Simulation summary

PET-OMat-S (machine-learned potential) predicts that Rh3Al3Si in R-3m has a G_VRH of 52.90 GPa, a VRH-averaged elastic modulus E of 143.9 GPa, a single-crystal elastic constant C11 of 277.7 GPa, a single-crystal elastic constant C12 of 143.9 GPa, a single-crystal elastic constant C13 of 107.0 GPa and a single-crystal elastic constant C33 of 280.1 GPa.
r2SCAN gives ordered Cd₀.₅Mg₀.₅S₀.₅Te₀.₅ in I4̄m2 (at 4 GPa) an atomic volume of 22 A^3/atom.
EV93 gives Pt₂Al₃ in P3̄m1 (-2% uniaxial strain along [11-20]) a density of states within about 0.2 eV of the Fermi energy of 0.173 states/eV per atom.
LDA predicts that ScAlN2 in Pca21 has a CBM effective mass of 0.77 mₑ.
PBEsol gives Zn5CuSiO8 in Immm a density of states within about 0.4 eV of the Fermi energy of 0.114 states/eV per atom and an electron spin polarization in an energy window around E_F of -10.71 %.
HSE06 predicts that ordered LaPd₂Sn₁.₅Si₀.₅ in P4̄m2 has an atomic volume of 22 A^3/atom.
SevenNet-l3i5 (machine-learned potential) gives V₅CrFe₄ in P4/mmm a G_VRH of 37.55 GPa, a VRH-averaged elastic modulus E of 106.9 GPa, a single-crystal elastic constant C11 of 298.8 GPa, a single-crystal elastic constant C12 of 189.3 GPa, a single-crystal elastic constant C13 of 196.3 GPa and a single-crystal elastic constant C33 of 335.1 GPa.
PBEsol predicts that InGa5P2Sb4 in P3m1 (+1.5% biaxial strain in the (0001) plane, other dimensions held) has an E_strain of 4.540 meV atom⁻¹ and an average in-plane stress (tensile positive) of 1.883 GPa.
r²SCAN+D4 gives C₁₂Cl₈N₄Se₂ in C2/m (remark: doubtful: the gap is so narrow that the bands may be inverted) a CBM effective mass of 8.03 mₑ.
GFN1-xTB (tight binding) gives γ-Ti3O5 in C2/c (+1.5% shear strain between [010] and [100]) an E_strain of 0.402 meV atom⁻¹ and a stress in shear of 0.914 GPa.
PBEsol predicts that Pb₂BiTaO₆ in C2/m (-2% biaxial strain in the (100) plane) has a CBM effective mass of 0.46 mₑ.
r2SCAN predicts that Mg₂Zr₂Mn in I4/mmm (-1% uniaxial strain along [110]) has a lattice constant a of 3.130 Å, a c-axis lattice parameter of 20.68 Å, a volumetric mass density of 4.690 g/cm³, an average nearest-neighbor distance of 2.863 Å, a shortest Zr–neighbor distance in the first coordination shell of 2.684 Å and a distance from Zr to its farthest first-shell neighbor of 2.733 Å.
HSE06 gives ordered Hg₀.₅Zn₀.₅Se₀.₅Te₀.₅ in P1 (P1 order with 58% unlike pairs) a formation enthalpy of -0.5 eV per atom.
r2SCAN predicts that Pd₂Pt₇AuAg in Cm (+1% biaxial strain in the (010) plane) has a distance from Pt to its farthest first-shell neighbor of 3.006 Å and a lattice strain perpendicular to the (010) planes of -1.581 %.
HSE06 gives ordered CdS₀.₆Te₀.₄ in Imm2 (-0.75% biaxial strain in the (010) plane) an atomic volume of 29 A^3/atom.
LDA gives SrNiCuAu in Pm (+1% biaxial strain in the (100) plane) an atomic volume of 20 A^3/atom.
r²SCAN+D3(BJ) gives W₂SnS₆ in P3m1 (-2% biaxial strain in the (0001) plane) an atomic volume of 19 A^3/atom.
r2SCAN gives Pb₂RuTaO₆ in P4/mmm (+1% biaxial strain in the (110) plane) an atomic volume of 13 A^3/atom.
r²SCAN+rVV10 gives Nb₃MoSe₂Te₆ in P3m1 (-1.5% uniaxial strain along [1-100]) a lattice constant a of 3.555 Å, a volumetric mass density of 7.065 g/cm³, an average nearest-neighbor distance of 2.722 Å, a shortest Te–neighbor distance in the first coordination shell of 2.717 Å, a distance from Te to its farthest first-shell neighbor of 2.790 Å and a ⟨ε_⊥⟩ of 0.448 %.
PBE0-1/3 predicts that BaPd₂S₄ in P2₁/m (+1.6% biaxial strain in the (001) plane) has a theoretical smallest direct gap of 3.458 eV.
r2SCAN gives HgTl₄P₄Te in R3m an atomic volume of 29 A^3/atom.
r2SCAN predicts that Pb₂CdSnTe₄ in F222 has a density of states within about 0.4 eV of the Fermi energy of 0.060 states/eV per atom and an energy difference ΔE with respect to the I4/mmm ordered configuration of -9.137 meV atom⁻¹.
r2SCAN gives V₈Zn in I4/mmm (+1% uniaxial strain along [100], other dimensions held) an E_strain of 0.565 meV atom⁻¹ and a σ (uniaxial, tension positive) of 1.828 GPa.
r2SCAN predicts that AgNi₂InSb in P3m1 has a single-crystal elastic constant C33 of 172.1 GPa, a single-crystal elastic constant C44 of 51.25 GPa, an isotropic Poisson ratio (VRH) of 0.317, a longitudinal acoustic velocity (polycrystalline average) of 4.462 km s⁻¹, a transverse acoustic velocity v_T in polycrystalline form of 2.309 km s⁻¹ and an elastic-constant Debye temperature T_D of 299.3 K.
In the lab, unstrained MgSiO3 (enstatite, Pbca) shows a band gap of 8.8 eV (300 K, normal-incidence specular reflectance). PBEsol gives magnesium metasilicate post-perovskite (+1.2% uniaxial strain along [100]) a theoretical smallest direct gap of 4.796 eV.
rVV10+U gives rubidium uranate in I4/mmm an atomic volume of 19 A^3/atom.
r2SCAN predicts that La₂ZrSn₂ in Immm has a density of states within about 0.2 eV of the Fermi energy of 0.861 states/eV per atom, a G_VRH of 36.67 GPa, a VRH-averaged elastic modulus E of 92.44 GPa, an isotropic Poisson ratio (VRH) of 0.260, a longitudinal acoustic velocity (polycrystalline average) of 4.145 km s⁻¹ and a transverse acoustic velocity v_T in polycrystalline form of 2.360 km s⁻¹.
r²SCAN+D3(BJ) predicts that ErSeI in Pmmn (-0.5% biaxial strain in the (001) plane) (remark: not the ground state) has a net magnetization of 1.0 Bohr magnetons per atom.
PBEsol predicts that NiLiAs in F4̄3m has an atomic volume of 14 A^3/atom.
HSE03 predicts that BaSrPbF₆ in Imm2 has a theoretical smallest direct gap of 6.513 eV.
rev-vdW-DF2 predicts that tungsten disilicide in Pnma (+0.8% biaxial strain in the (001) plane) has a density of states within about 0.4 eV of the Fermi energy of 0.104 states/eV per atom.
HSE06 gives Au₄Cu₂Li₃ in C2/m an atomic volume of 15 A^3/atom.